Calculated properties

When an intermediate of the gas-phase reaction MoH2Cp2 + Si(OCH3)(OSiH3)3 → MoH(OSi(OSiH3)3)Cp2 + CH4 (singlet, whose only reacting bonds are the old Mo-H and the new C-H; second reactant: a molecular model of a methoxy group; surface modeled: silica) is calculated with ωB97M-V//ωB97X-D3(BJ) (remark: not checked against measurements), the enthalpy at 298 K relative to the separated reactants is 70.9 kJ/mol.

When the reactant complex of the gas-phase protolysis TaH3Cp2 + CH3SH → TaH3(CH3S)Cp + CpH (spin multiplicity 1) is calculated with PW6B95-D3(BJ)//ωB97X-D3(BJ) (remark: not checked against measurements), the enthalpy at 298 K relative to the separated reactants is -18.5 kJ/mol.

We ran ωB97M-V//ωB97X-D3(BJ) on the product adduct in the gas-phase ligand-exchange reaction of InF3 with SiH2Cl2 to give InHF2 and SiHCl2F (spin multiplicity 1) (remark: not checked against measurements) and found that its enthalpy at 298 K relative to the separated reactants is -173.7 kJ/mol.

We ran PW6B95-D3(BJ)//ωB97X-D3(BJ) on the product complex of the gas-phase protolysis Mo(CH2CHCH2)Cp(CO)2 + CH3CH(CH3)OH → Mo(CH3CH(CH3)O)Cp(CO)2 + CH3CHCH2 (spin multiplicity 1) (remark: not checked against measurements) and found that its enthalpy at 298 K relative to the separated reactants is 10.3 kJ/mol.